1. zirconium molybdate (ZrMo2O8) [C2/m], +1.12% shear strain between [100] and [010]: r2SCAN+D3(BJ) lowest Γ-point phonon frequency excluding acoustic modes (imaginary reported as negative) 70.70 cm⁻¹